Simulation summary

At the PET-OMat-S (machine-learned potential) level, BGa2As2Sb in P3m1 (remark: without LO-TO splitting) shows a highest phonon wavenumber at q = 0 (without LO–TO splitting) of 584 cm-1.
At the PBEsol level, Sc2SeS in R-3m (remark: without LO-TO splitting) shows a highest phonon wavenumber at q = 0 (without LO–TO splitting) of 355 cm-1.
According to PBEsol, VFeF6 in R-3 (+1% biaxial strain parallel to (0001)) (remark: without LO-TO splitting) has a highest phonon wavenumber at q = 0 (without LO–TO splitting) of 565 cm-1.
According to r²SCAN, Na2NiSnTe4 in I-4 (remark: without LO-TO splitting) has a highest phonon wavenumber at q = 0 (without LO–TO splitting) of 249 cm-1.